Crystal  System  Theory  Remark  Result
hafnium–osmium neutral-atom pair in isolation  lowest electronic state found, the interaction energy over the bare nuclei's repulsion  scalar-relativistic r2SCAN  not checked against measurements  screening function (0.45 Å apart) 0.0414; screening function (0.5 Å apart) 0.0323; screening function (0.6 Å apart) 0.0196; screening function (0.7 Å apart) 0.0123; screening function (0.8 Å apart) 0.00790; screening function (0.9 Å apart) 0.00512
indium–cesium neutral-atom pair in isolation  lowest electronic state found, the interaction energy over the bare nuclei's repulsion  scalar-relativistic r2SCAN  not checked against measurements  screening function (1.4 Å apart) 0.00229; screening function (1.5 Å apart) 0.00173; screening function (1.6 Å apart) 0.00131; screening function (1.8 Å apart) 0.000748; screening function (2 Å apart) 0.000420; screening function (2.2 Å apart) 0.000224
an isolated pair of neutral Mg and Cs atoms  lowest electronic state found, the interaction energy over the bare nuclei's repulsion  scalar-relativistic r2SCAN  not checked against measurements  screening function (1.1 Å apart) 0.0102; screening function (1.2 Å apart) 0.00811; screening function (1.3 Å apart) 0.00646; screening function (1.4 Å apart) 0.00514; screening function (1.5 Å apart) 0.00406; screening function (1.6 Å apart) 0.00320
system of two uncharged N atoms in free space  lowest electronic state found, the interaction energy over the bare nuclei's repulsion  scalar-relativistic r2SCAN  not checked against measurements  screening function (0.6 Å apart) 0.0540; screening function (0.7 Å apart) 0.0240; screening function (0.8 Å apart) 0.00500; screening function (0.9 Å apart) -0.00633; screening function (1 Å apart) -0.0124